Computed values

compound & space group & system & functional & remark & result \\
\hline
aqueous cleavage of the Si-P bond of Si(OH)3-PH2 (a cluster model of phosphorus-doped silicon) by HF & - & 3 added explicit waters, c(etchant) = 1 mol/L, along the associative path & r²SCAN-D4/SMD//B3LYP-D4 & this method missed its lab check & Δ‡G at 25 °C (greatest increase from the reactants or any preceding local minimum) 54.9 kJ mol⁻¹; log₁₀(k_TST/s⁻¹) per bond (25 °C, [etchant] = 1 M) 3.2 \\
NbAl3 & I4/mmm, No. 139 & Pd_Nb & r2SCAN & not checked against measurements & Pd impurity formation energy, referenced to bulk Pd and bulk Nb 0.80 eV \\
4H-SiC & P63mc & Ga on Si's site next to interstitial F, 4H polytype, charge -1, spin 1/2, on the hexagonal site of Si, about C1 symmetry, nucleus: C with 4 Si at 1.88 to 1.89 Å, 2.81 Å from the atom with the most spin & r²SCAN on HSE06 geometries & this charge is never the stable one & Voronoi spin population of the atom 0.054 electrons \\
gas-phase ligand exchange Hf(N(CH3)2)4 + Zn(C2H5)2 → Hf(N(CH3)2)3(C2H5) + Zn(N(CH3)2)(C2H5) & - & - & ωB97X-D3(BJ) & - & d(Hf-N) for the reacting bond of reactant 1 2.05 Å; MBO(Hf–N) for the reacting bond in the first reactant 1.04; Hirshfeld atomic charge on hafnium in reactant 1 0.70 e; length of the reacting Zn–C bond in the second reactant 1.96 Å; Mayer's bond order for the reacting zinc-carbon bond in the second-listed reactant 0.97; Zn Hirshfeld charge (reactant 2) 0.48 e \\
F-precovered Rh(111) (9.9 F per nm²) with adsorbed N2H4 & - & surface cell area 1.01 nm² & rev-vdW-DF2 & this method missed its lab check on clean surfaces & ΔE_ads (negative for stable adsorption) -3.67 eV; change in adsorption energy relative to the clean surface (positive = weaker binding) -2.10 eV \\
Si(100)-(2×1) passivated with one H per dimer atom (two per dimer) & - & etch step (*Si)2(*SiH)SiF + HF(g) + H2O(g) → (*Si)2SiF2 + *SiH2 + H2O(g) (HF breaking the Si-Si dimer bond, with H2O as the proton's relay), 1.18 nm² surface cell & transition-state theory on rev-vdW-DF2//r²SCAN+rVV10 & r2SCAN+rVV10 missed its lab check on barriers & log10 k_ads→TS (s⁻¹) at 25 °C, adsorbed state as reactant -6.4; log10 k_ads→TS (s⁻¹) at 250 °C, adsorbed state as reactant 1.2 \\
adsorbed Br atom on the Si-terminated tetragonal WSi2(112) surface precovered with 14.5 Si atoms/nm² & - & surface cell area 1.24 nm² & rev-vdW-DF2 & the search may have missed a lower arrangement of the layer & closest Br(ads)–Si(surf) contact 2.29 Å \\
amorphous HfO2 surface at a coverage of 6.7 F atoms per nm² & - & F atom (bonded to C; one of 2 alike) of intact adsorbed CHF3, surface concentration Γ = 0.84 nm⁻² & r²SCAN ΔSCF on r²SCAN+rVV10 geometries & not checked against measurements; one small patch, and a learned potential made the glass; the surface is metastable, as it has a lower form & F 1s core-level shift (CLS) from the line of F bound to C in gas-phase CHF3 -0.05 eV; initial-state contribution to the F 1s core-level shift relative to F bonded to C in gas-phase CHF3 1.14 eV; final-state contribution to the F 1s core-level shift relative to F bonded to C in gas-phase CHF3 -1.19 eV \\